Simulation summary

Crystal, Symmetry, Case, Theory, Remark, Result
orthorhombic InMgS4Y, "Imma, #74", "V_Y center, at the allowed chemical potentials that minimize its formation energy", r2SCAN with HSE06 band edges, further charges may be stable, defect formation energy of the +3 charge state for EF at the valence band edge 0.90 eV; defect formation energy of the +2 charge state for EF at the valence band edge 1.39 eV; defect formation energy of the +1 charge state for EF at the valence band edge 1.62 eV; defect formation energy of the 0 charge state for EF at the valence band edge 3.02 eV; defect formation energy of the -1 charge state for EF at the valence band edge 3.80 eV; defect formation energy of the -3 charge state for EF at the valence band edge 7.33 eV
monoclinic GaIn7O12, "C2/c, #15", "migration of the oxygen vacancy, ion charge: -2, path: the easiest that leads in all three directions", r2SCAN on a learned potential's paths, -, migration energy for three-dimensional diffusion 1.10 eV
Rb2Se2, P-62m, "P on Se's site, site 2e at 0 0 0.3", r2SCAN+rVV10 with HSE06 band edges, -, emission linewidth at 300 K for hole capture by the -1 charge state 0.40 eV
orthorhombic AlB3CaO7(010) surface, "Cmme, #67", "outermost layer BO, subsurface 2 O, from the bulk band edges", r2SCAN, -, ionisation energy 8.5 eV